Calculated properties

tetragonal ordered Hf0.5Zr0.5C [P4/mmm], neutral Zr vacancy defect, 32 atoms per supercell, pure elements as reference | DFT (PBEsol) (remark: doubtful: it includes the strain energy of another functional's geometry) | energy of formation: 9.47 eV
trigonal InGa2As2Sb [P3m1], neutral Ga-on-In antisite, 24 atoms per supercell, pure elements as reference | DFT-LDA | energy of formation: -0.20 eV
Ta2W2S5Se3 [Cm], neutral Se vacancy (site 3 of 3), 24-atom cell, from the pure elements | LAK (remark: doubtful: it includes the strain energy of another functional's geometry) | energy of formation: 1.83 eV
triclinic TiNbCN [P-1], neutral Ti vacancy defect, 32 atoms per supercell, pure elements as reference | DFT (r2SCAN) | energy of formation: 4.32 eV
PtPdSi [Amm2], neutral Pd-on-Pt antisite (4-fold site), 36-atom cell, from the pure elements | SevenNet-l3i5 (machine-learned potential) | energy of formation: 0.08 eV
trigonal InAl2P2As [P3m1], neutral As-on-P antisite (next to 3 Al and 1 In), 24 atoms per supercell, pure elements as reference | DFT (PBEsol) (remark: doubtful) | energy of formation: 0.15 eV
trigonal Cd6S3SeTe2 [P3m1], neutral S vacancy defect (site 3 of 3), 36 atoms per supercell, pure elements as reference | PET-OMat-S (machine-learned potential) | energy of formation: 2.44 eV
rock-salt MgS, neutral Mg vacancy defect, in the magnesium-rich limit, using a cell of 32 atoms | optB88-vdW (remark: doubtful: it includes the strain energy of another functional's geometry) | energy of formation: 5.47 eV
Au [Fm-3m], neutral Au vacancy, 27-atom cell, from the pure elements | EAM (force field) | energy of formation: 1.21 eV; vs experiment: Au (Fm-3m): vacancy formation energy 0.95 eV (best value from quenching and positron annihilation)
HfSi4C5 [I-4], neutral C interstitial, 40-atom cell, from the pure elements | DFT (r2SCAN) | energy of formation: 4.52 eV
tetragonal Cu2GaAlS4 [I-4], neutral Cu-on-Ga antisite, 32 atoms per supercell, pure elements as reference | MACE-MPA-0+D3(BJ) (machine-learned potential) | energy of formation: 1.43 eV
monoclinic ScInNb2O8 [P2], neutral interstitial F, 24 atoms per supercell, pure elements as reference | DFT (PBEsol) | energy of formation: 0.61 eV
orthorhombic InGa2AlSb4 [Pmm2], neutral Sb vacancy defect (next to 2 Al and 2 Ga), 32 atoms per supercell, pure elements as reference | DFT (PBEsol) | energy of formation: 3.04 eV
CuAu-ordered In0.5Ga0.5Sb [P-4m2], neutral Sb-on-In antisite, 32 atoms per supercell, pure elements as reference | DFT (PBE) | energy of formation: 1.34 eV
rhombohedral Hf5Al2C3 [R-3m], neutral C-on-Al antisite, 30 atoms per supercell, pure elements as reference | PET-OMAD-S (machine-learned potential) | energy of formation: 2.76 eV
trigonal HfNbSnS6 [P3m1], neutral S vacancy defect (site 1 of 6), 36 atoms per supercell, pure elements as reference | PBE+D3(BJ) | energy of formation: 1.83 eV